DFT results

formula  case  functional  remark  result
aminated m-HfO$_2$(001) with 3.8 bridging NH$_2$/nm² and 3.8 bridging OH/nm²  reaction O-H* + Hf(NMe2)4 → O-Hf(NMe2)3* + HNMe2 (Hf(NMe2)4 = tetrakis(dimethylamido)hafnium), 1.06 nm² supercell, gas pressure 10 Pa  transition-state theory on HSE06-D3(BJ)//r2SCAN+rVV10  r2SCAN+rVV10 missed its lab check on sticking probabilities; a lower path may exist; crowded by its periodic images; the slab has a lower form  base-10 logarithm of the per-site net rate in s⁻¹ at 150 °C, assuming no competing reactions 4.1; base-10 logarithm of the per-site net rate in s⁻¹ at 250 °C, assuming no competing reactions 4.1; base-10 logarithm of the per-site net rate in s⁻¹ at 350 °C, assuming no competing reactions 3.9; base-10 logarithm of the per-site net rate in s⁻¹ at 450 °C, assuming no competing reactions 3.0
W(110) (clean surface)  reaction HfCl4 → HfCl3* + Cl* at a full inhibitor layer of (3-aminopropyl)triethoxysilane (bound by APTES → SiC7H18NO2* + C2H5O*; 1.3 per nm²), less one molecule per cell,, 1.48 nm² supercell, gas pressure 10 Pa  transition-state theory on r2SCAN+rVV10  not checked against measurements; the product can fall back, so it assumes a further step that takes 1 s; with estimated vibrations  base-10 logarithm of the per-site net rate in s⁻¹ at 150 °C, assuming no competing reactions -0.9; base-10 logarithm of the per-site net rate in s⁻¹ at 250 °C, assuming no competing reactions -0.6; base-10 logarithm of the per-site net rate in s⁻¹ at 350 °C, assuming no competing reactions -0.5
bare Ru(0001)  reaction [C5H6O2]H* + CoCp2 → [C5H6O2]Co(C5H5)* + CpH (CoCp2 = bis(cyclopentadienyl)cobalt) at a full inhibitor layer of acetylacetone (enol) (bound by Hacac → C5H7O2* + ½ H2; 2.5 per nm²), 1.57 nm² cell, gas at 10 Pa  transition-state theory on optB88-vdW//r2SCAN+rVV10  not checked against measurements; with estimated vibrations  base-10 logarithm of the per-site net rate in s⁻¹ at 150 °C, assuming no competing reactions -11.8; base-10 logarithm of the per-site net rate in s⁻¹ at 250 °C, assuming no competing reactions -9.6; base-10 logarithm of the per-site net rate in s⁻¹ at 350 °C, assuming no competing reactions -8.1
Cu(111) (clean surface)  reaction [C5H7N2]* + Ru(tmm)(CO)3 → [C5H7N2]Ru(tmm)(CO)2* + CO (Ru(tmm)(CO)3 = tricarbonyl(trimethylenemethane)ruthenium) at a full inhibitor layer of 1,3-dimethylimidazol-2-ylidene (bound by IMe → C5H7N2* + ½ H2; 3.4 per nm²), less one molecule per cell,, 1.48 nm² supercell, gas pressure 10 Pa  transition-state theory on r2SCAN+rVV10  not checked against measurements; from a constrained structure, not a true saddle; the final products' energy is unknown; with estimated vibrations  base-10 logarithm of the per-site net rate in s⁻¹ at 150 °C, assuming no competing reactions -33.0; base-10 logarithm of the per-site net rate in s⁻¹ at 250 °C, assuming no competing reactions -26.9; base-10 logarithm of the per-site net rate in s⁻¹ at 350 °C, assuming no competing reactions -22.7
bare TiN(100)  reaction [C4H9S]* + AlHMe2 → Me* + [C4H9S]AlHMe (AlHMe2 = hydridodimethylaluminium) at a full inhibitor layer of butanethiol (bound by BuSH → C4H9S* + ½ H2; 5.6 per nm²), less one molecule per cell,, 1.78 nm² cell, gas at 10 Pa  transition-state theory on r2SCAN+rVV10  not checked against measurements; from a constrained structure, not a true saddle; other bonds change too; the products lie above the transition state; the reference layer relaxed to a lower form; the top may be a constrained point on the way into the layer; with estimated vibrations  base-10 logarithm of the per-site net rate in s⁻¹ at 150 °C, assuming no competing reactions -4.8; base-10 logarithm of the per-site net rate in s⁻¹ at 250 °C, assuming no competing reactions -4.1; base-10 logarithm of the per-site net rate in s⁻¹ at 350 °C, assuming no competing reactions -3.8
amorphous SiO$_2$ film surface with an areal OH density of 4.1/nm²  reaction O-H* + Hf(NMe2)4 → O-Hf(NMe2)3* + HNMe2 (Hf(NMe2)4 = tetrakis(dimethylamido)hafnium) at a full inhibitor layer of (dimethylamino)dimethyl(octyl)silane (bound by SiMe2(nOct)(NMe2) + H* → SiC10H23* + C2H7N; 2.8 per nm²), 1.45 nm² supercell, gas pressure 10 Pa  transition-state theory on HSE06-D3(BJ)//r2SCAN+rVV10  not checked against measurements; a higher saddle may lie on the way; an unconfirmed saddle; one patch of a glass that a learned potential made; the separated products may be too high; the slab has a lower form; with estimated vibrations  base-10 logarithm of the per-site net rate in s⁻¹ at 150 °C, assuming no competing reactions -30.7; base-10 logarithm of the per-site net rate in s⁻¹ at 250 °C, assuming no competing reactions -25.9; base-10 logarithm of the per-site net rate in s⁻¹ at 350 °C, assuming no competing reactions -22.5